Calculated properties

With PBEsol, we obtain for Ti7C in R3m a density of 4.69 g/cm3 and an electronic density of states at the Fermi level N(EF) of 0.74 per eV per atom.
Calculations on Pd2SrP2 in P4/mmm with r2SCAN yield a density of 6.73 g/cm3, a formation energy with respect to competing phases of 27 meV atom⁻¹, a cohesive energy of 4.24 eV atom⁻¹ and an electronic density of states at the Fermi level N(EF) of 0.33 per eV per atom.
With PBEsol, we obtain for Pd3Pt5P in Cmcm a density of 16.68 g/cm3 and an electronic density of states at the Fermi level N(EF) of 0.93 per eV per atom.
Calculations on LiCu3S in P4/nmm with PBEsol yield a density of 5.96 g/cm3 and an electronic density of states at the Fermi level N(EF) of 0.19 per eV per atom.
With r2SCAN, we obtain for HfCuLiS3 in Cmc21 a density of 5.13 g/cm3, a formation energy with respect to competing phases of 17 meV atom⁻¹ and a cohesive energy of 4.81 eV atom⁻¹.
With r2SCAN, we obtain for BaSn(BO3)2 in R-3 a density of 4.80 g/cm3 and a cohesive energy of 6.08 eV atom⁻¹.
With r2SCAN, we obtain for hcp TcH a density of 10.31 g/cm3, a formation energy with respect to competing phases of -6 meV atom⁻¹, a cohesive energy of 4.37 eV atom⁻¹ and an electronic density of states at the Fermi level N(EF) of 0.33 per eV per atom.
With r2SCAN+rVV10, we obtain for Li4H in P-3m1 a density of 0.63 g/cm3, a cohesive energy of 1.91 eV atom⁻¹ and an electronic density of states at the Fermi level N(EF) of 0.261 per eV per atom.